Calculated properties

a (10-12) grain boundary in Ru with S in hole 2 and its roomy atom taken out / PET-MAD (a learned potential) / E_seg per defect: -1.29 eV / interfacial energy of the grain boundary: 0.437 J m⁻² / GB excess volume: 0.994 angstrom
O on Ir(111) under +3% strain / r2SCAN (four layers) / O adsorption energy at 1/4 ML coverage: -2.09 eV / differential O adsorption energy from 1/4 to 1/2 ML: -1.57 eV / differential O adsorption energy from 1/2 to 1 ML: -1.01 eV / work function shift at 1/4 ML coverage: 0.014 eV